DFT results

compound & space group & system & theory & remark & result \\
\hline
bare (0001)-oriented Ru & - & band of the wag of H bonded to Ru and Si (the lower in wavenumber of 2 such; one mode per cell) at the reacting site before the step SiH3* → SiH2* + H* (earlier: SiH4 dissociates at its bond to H), 1.0 nm² cell & r2SCAN+rVV10 & not checked against measurements; other bonds also changed, which the equation doesn't show & infrared intensity (per cell, field normal to the surface) 0.2 km/mol \\
B at a Si site of the coincidence interface joining the (110) face of tetragonal MoSi2 to the (110) face of bcc Ta & - & one solute atom per 1.06 nm², matched at 3:7 surface cells, rotated by 24.7°, Ta strained by 1.4% and -3.1% & RPBE & the same calculation in r2SCAN missed its lab check; an idealized interface, with no sites tried inside the Ta; the conductor would break within itself first & Rice-Wang change in the work of separation per solute atom (negative if embrittling) (solute on the MoSi2 fracture surface) -0.12 eV \\
Ta5N6 (tantalum nitride) & P63/mcm & substitutional Cd on the Ta site (Cd_Ta), the lowest of the inequivalent sites & PBEsol on r2SCAN geometries & not checked against measurements & solution energy (against bulk Cd and bulk Ta) 3.60 eV \\
HfZrO4 & Pc & C on O's site next to La on Zr's site, polar orthorhombic phase, Hf and Zr in alternate (001) planes, charge 0, at a 3-fold site of O, C1 symmetry, local vibrational mode: the only one, mainly a stretch of O-C & r2SCAN & its lab check passed, but had no case like this & isotope shift of the harmonic wavenumber (¹³C in place of ¹²C at the defect's C) -22.0 cm-1; isotope shift of the harmonic wavenumber (¹⁸O in place of ¹⁶O at an O 1.44 Å from the defect's C) -19.4 cm-1 \\